{"formula": "surface step CH3OH* + Cl* → CH3O* + HCl* on an Rh(211) slab carrying 5.6 preadsorbed Cl atoms per nm²", "case": "1.07 nm² cell", "xc": "rev-vdW-DF2", "remark": "this method missed its lab check on clean surfaces' barriers; the clean surface's value is doubtful", "ETS(covered) − ETS(clean), both relative to the gas phase [eV]": 0.77}
{"formula": "reaction Ru(Me-amd)2(CO)2* → Ru(Me-amd)2(CO)* + CO* on Ru(0001) precovered with 15.7 Zn per nm²", "case": "1.59 nm² cell, Me-amd: N,N'-dimethylacetamidinate", "xc": "rev-vdW-DF2", "remark": "this method missed its lab check on clean surfaces' barriers; the clean surface was searched harder than the layer; it binds differently on the clean surface", "ETS(covered) − ETS(clean), both relative to the gas phase [eV]": 5.06}
{"formula": "reaction Ir(EtCp)(chd)* + O* → Ir(EtCp)* + cyclo[CH(O)CHCH2CH2CHCH]* on Ir(111) precovered with 7.4 O per nm²", "case": "1.61 nm² cell, chd: 1,3-cyclohexadiene", "xc": "RPBE//rev-vdW-DF2", "remark": "the clean surface's value is doubtful; DFT didn't follow the whole path; it binds differently on the clean surface; the clean surface's cell may differ in width", "ETS(covered) − ETS(clean), both relative to the gas phase [eV]": 1.26}
{"formula": "reaction Ni(dmap)2* → Ni(dmap)* + dmap* on Ni/Si-terminated NiSi(111) precovered with 3.9 I per nm²", "case": "1.54 nm² cell, dmap: 1-dimethylamino-2-propoxide", "xc": "rev-vdW-DF2", "remark": "this method missed its lab check on clean surfaces' barriers; the clean surface was searched harder than the layer", "ETS(covered) − ETS(clean), both relative to the gas phase [eV]": 1.01}
{"formula": "fragmentation of surface-bound Ti(CH3)Cl3 into TiCl3 and CH3 adsorbates on Al-terminated Al3Ti(110) after preadsorption of 10.7 × 10¹⁴ C atoms/cm²", "case": "1.4 nm² cell", "xc": "RPBE//rev-vdW-DF2", "remark": "the layer has a lower arrangement that the search missed; the surface itself rearranges; counts from the reactant's rearranged layer; the top may be too high, as its layer is in a higher form than the reactant's; may include a further rebuilding of the surface; the clean surface was searched harder than the layer", "ETS(covered) − ETS(clean), both relative to the gas phase [eV]": -1.46}